Computed values

We ran r2SCAN on Ti3SnO in Cmcm, #63 and found that its elongation of the Wulff polyhedron is 1.17, its equilibrium crystal shape (ECS) flatness is 1.14, its fraction of the Wulff shape covered by the predominant {hkl} family is 52 %, its surface energy weighted by Wulff facet area fractions is 1.35 J m-2, its 5 nm particle formation energy is -1.141 eV/atom and its particle sphericity from the Wulff construction is 0.90.